Calculated properties

crystal, space group, system, method, remark, result
gas-phase dissociative electron attachment e⁻ + GeCl(NMe2) → GeCl + NMe2⁻, -, -, r²SCAN-D4//ωB97X-D3(BJ), not checked against measurements, thermochemical threshold Eth(0 K) 2.77 eV
a 5-layer stack of WS2 in AbA BcB AbA BaB AbA stacking, -, "sites lettered from the bottom, anions in capitals", optB86b-vdW, not checked against measurements, interlayer distance between the facing atomic planes of layers 1 and 2 from the bottom 3.067 Å; interlayer distance between the facing atomic planes of layers 2 and 3 from the bottom 3.066 Å; interlayer distance between the facing atomic planes of layers 3 and 4 from the bottom 3.075 Å; interlayer distance between the facing atomic planes of layers 4 and 5 from the bottom 3.076 Å
180°-twisted SnS₂ bilayer with AbC AcB stacking, -, "under a vertical pressure of 1 GPa, sites lettered from the bottom, anions in capitals", HSE06 on r²SCAN+rVV10 geometries, not checked against measurements, calculated Eg 2.3 eV
GaAl7N8, Cm, "Sb on Al's site, an ordered alloy, on the 4b site with 4 N neighbours at a mean 1.89 Å, with the pure elements as reservoirs", HSE06, not checked against measurements, midgap formation energy 6.26 eV; thermodynamically stable charge state at EF = E_VBM + Eg/2 2 e; defect formation energy at the valence band maximum (q = +2) 1.03 eV; defect formation energy at the valence band maximum (q = +1) 4.16 eV; defect formation energy at the valence band maximum (q = 0) 7.32 eV; defect formation energy at the valence band maximum (q = -2) 16.79 eV
wurtzite GaN, -, "cadmium at the gallium position, charge -1", PBEsol, -, nearest-neighbor Cd–N distance (3 N atoms) 2.16 Å; stretching force constant between cadmium and each of its 3 nearest nitrogen atoms 7.5 eV/Å²; Cd–N distance (4th nearest N atom) 2.17 Å; k_stretch(Cd–N) for the 4th nearest N 7.0 eV/Å²
substitutional defect Co_W in an unsupported 2H-WSe₂ sheet one monolayer thick, -, -, r²SCAN+rVV10 + spin-orbit coupling, such values missed their lab check, (−2/−1) defect level above the top of the valence band 1.70 eV; (−2/−1) defect level below the bottom of the conduction band -0.29 eV; (-1/-2) transition level referenced to vacuum -3.39 eV
methyl-terminated OSG (SiCOH) with Me/Si ≈ 0.67 (Si₂₇C₁₈O₄₅H₅₄ cell), -, "one Xe atom, at one cell's bottleneck, centred 1.86 Å from the nearest atom of the undisturbed glass, closest contact Xe to H 3.00 Å, at the transition state", r²SCAN+rVV10, "the glass is a bond-switching model; one of the path's saddles is unconfirmed, so the barrier may be too low; a lower path may be missing", Bader charge on Xe 0.03 e; largest atomic displacement u_max (glass atoms only) 1.99 Å; host strain energy 0.63 eV
Li-rich antiphase boundary on (1 0 0) with displacement vector 1/2[1 -1 0] in L12 Al3Li, -, -, r2SCAN, -, excess volume per area (against the perfect crystal with as many atoms) -0.03 Å; shortest Li-Li contact 2.87 Å; shortest Li–Al interatomic distance 2.78 Å; shortest Al-Al contact 2.79 Å
gas-phase reaction SnCl3(NHMe) → SnHCl3 + HN=CH2, -, -, transition-state theory on PBE0-D3(BJ), not checked against measurements, log10(k∞/s⁻¹) at 200 °C -15.1; log10(k∞/s⁻¹) at 300 °C -10.2; log10(k∞/s⁻¹) at 400 °C -6.8
"hydroxylated α-cristobalite SiO₂(101) (single silanols, 4.9 OH/nm²)", -, "band of the O-H stretch of OH bonded to Si (2 modes per cell) at the reacting site before the step O-H* + SiMe2(NMe2)2 → O-SiMe2(NMe2)* + HNMe2, 1.6 nm² cell", r²SCAN+rVV10, -, mean length of the bonds involved in the stretch 0.964 Å; Cartesian IFC between the bonded atoms in the bond direction 48.9 eV/Å²
amorphous InGaZnO4 of low density (5.53 g/cm³), -, "O atom (bonded to 1 In, 1 Ga and 1 Zn; 2.91 Å from the defect) at interstitial H (charge -1; as H on metal; nearest metals Zn at 1.6 Å, Zn at 1.7 Å, Zn at 2.9 Å, Zn at 3.1 Å and In at 3.3 Å)", r2SCAN, "not checked against measurements; a learned potential made the glass; usually not the lowest form at this charge; without the cell's charged background, about 0.2 eV higher per unit of positive charge; with the core hole its sign may differ", "O 1s binding energy shift in the initial-state approximation, relative to the O mean in the pristine film -0.78 eV; initial-state O 1s core-level shift (CLS) from the same atom's binding energy in the pristine structure -0.24 eV"
the gas-phase reaction Ga(MeCp)3 → Ga(MeCp)2 + MeCp, -, -, a collision-limit estimate on ωB97M-V//PBE0-D3(BJ), not checked against measurements, common logarithm of an upper bound on the high-pressure-limit rate constant in s⁻¹ at 200 °C -5.3; common logarithm of an upper bound on the high-pressure-limit rate constant in s⁻¹ at 300 °C -0.6; common logarithm of an upper bound on the high-pressure-limit rate constant in s⁻¹ at 400 °C 2.6